Calculated properties

Compound  Symmetry  Case  Functional  Remark  Result
Al(Me-amd)(CH3) on the Al-terminated Ni2Al3(10-11) surface  -  Me-amd: N,N'-dimethylacetamidinate  optB88-vdW//rev-vdW-DF2  the same calculation in rev-vdW-DF2 missed its lab check  E_f (vs. Al(s), CH4(g), NH3(g), H2(g)) 1.41 eV
β-Ga2O3  C2/m, #12  S at the O position paired with Fe at the Ga position, charge 0, spin 5/2, on the O site with 3 Ga at a mean 1.91 Å and the Ga site with 6 O at a mean 2.00 Å, about C1 symmetry, nucleus: Ga with 4 O at 1.83 to 1.86 Å, 3.35 Å from the atom with the most spin  DD-PBE0 on HSE06 geometries  the isotropic part lacks core polarization  A_iso(⁶⁹Ga) 5.47 MHz; anisotropic part (A∥ − a_iso)/2 of the ⁶⁹Ga hyperfine interaction 0.70 MHz